DFT results

formula, symmetry, system, method, remark, result
ZrTiO2, P321, -, AM05, -, volume 11 Å³ per atom
CsCuS, "P63/mmc, hexagonal", -, PET-OMAD-S (machine-learned potential), -, volume 24 Å³ per atom
Pb5Se4Te, "R-3m, rhombohedral", -1% biaxial strain in the (0001) plane, hybrid DFT (HSE06), -, strain normal to the (0001) plane 0.998 %
GeSiCSn, "Cc, monoclinic", -, DFT-PBEsol, -, lowest optical phonon at the zone centre (negative if imaginary) 90.83 cm⁻¹
Ag2HgGeTe2S2, "C2, monoclinic", -, hybrid DFT (HSE06), -, formation energy -0.2 eV per atom
Mg2CdZn2S5, "I-4m2, tetragonal", -1.5% biaxial strain in the (001) plane, DFT (r2SCAN), -, "energy relative to the unstrained cell 2.167 meV/atom; mean in-plane stress, positive in tension -1.076 GPa"
Ti2TaW2N5, "P3m1, trigonal", -, DFT-PBEsol, -, density of states within about 0.2 eV of the Fermi level 0.402 states/eV per atom; shear modulus (Hill average) 203.5 GPa; Young's modulus (Hill average) 508.4 GPa; elastic constant C11 614.6 GPa; elastic constant C12 183.5 GPa; elastic constant C13 176.6 GPa
Cd4Se2STe, "Pm, monoclinic", -, DFT-PBEsol, -, bulk modulus 50 GPa
Pb2ZrHfO6, "R3m, rhombohedral", -, DFT-PBEsol, -, elastic constant C13 85.29 GPa; elastic constant C33 190.0 GPa; elastic constant C44 48.60 GPa; Poisson's ratio (Hill average) 0.310; longitudinal speed of sound in a polycrystal 4.865 km/s; transverse speed of sound in a polycrystal 2.555 km/s
ZrAuLi, I4mm, -, DFT-PBEsol, without LO-TO splitting, highest zone-center phonon 421 cm⁻¹
Ga4P3As, "P-43m, cubic", -, r²SCAN50, -, theoretical smallest direct gap 3.947 eV
Al5P2AsN2, I-4m2, -, HISS, -, electron effective mass 0.34 electron masses